DFT results

## Br₂Mg in R3̄m, in the MgCl₂ lattice
PBE+D3(BJ) results
elastic constant C33: 86.95 GPa
elastic constant C44: 19.67 GPa
Poisson's ratio (Hill average): 0.302

## Li8TiO6 in P63cm
DFT-LDA results
elastic constant C33: 146.1 GPa
elastic constant C44: 64.72 GPa
Poisson's ratio (Hill average): 0.240
longitudinal speed of sound in a polycrystal: 7.980 km/s
transverse speed of sound in a polycrystal: 4.667 km/s
elastic Debye temperature: 741.8 K

## Ge₇Pb₅ in P3
DFT-LDA results
elastic constant C33: 104.2 GPa
elastic constant C44: 23.72 GPa

## MoSTe in R3m
r2SCAN+rVV10 results
elastic constant C33: 49.82 GPa
elastic constant C44: 15.63 GPa
Poisson's ratio (Hill average): 0.233

## 1T-PtS₂ in P3̄m1, in the PtSe₂ lattice
optB88-vdW results
elastic constant C33: 3.88 GPa
elastic constant C44: 14.19 GPa

## CuAu-ordered Ga2AsP in P-4m2
DFT (PBEsol) results
elastic constant C33: 121.1 GPa
elastic constant C44: 60.65 GPa
Poisson's ratio (Hill average): 0.242
Vickers hardness (empirical estimate): 7.250 GPa
longitudinal speed of sound in a polycrystal: 5.433 km/s
transverse speed of sound in a polycrystal: 3.171 km/s

## CdS₂Zn in P3m1
DFT (PBE) results
elastic constant C33: 115.5 GPa
elastic constant C44: 19.31 GPa
Poisson's ratio (Hill average): 0.331
longitudinal speed of sound in a polycrystal: 4.529 km/s
transverse speed of sound in a polycrystal: 2.274 km/s
elastic Debye temperature: 266.8 K

## O₂Zr in P4₂/nmc
DFT-LDA results
elastic constant C33: 350.9 GPa
elastic constant C44: 41.18 GPa
Poisson's ratio (Hill average): 0.318
observed: Poisson's ratio 0.32 (tetragonal, ceramic)